DFT results

Compound & Case & Theory & Site spin magnetisation (Voronoi-cell integration) [electrons] & N$_{s}$↑ − N$_{s}$↓ in the atom's PAW sphere [electrons] & Spin-up minus spin-down p occupation in the atom's PAW sphere [electrons] & N$_{d}$↑ − N$_{d}$↓ in the atom's PAW sphere [electrons] \\
\hline
m-hafnium oxide & Sn$_{Hf}$-N$_{i}$, charge 0, spin 1/2, about C1 symmetry, nucleus: Hf with 6 O at 2.03 to 2.23 Å and 1 N at 2.41 Å, 2.41 Å from the atom with the most spin & HSE06 & 0.026 & 0.001 & 0.003 & 0.017 \\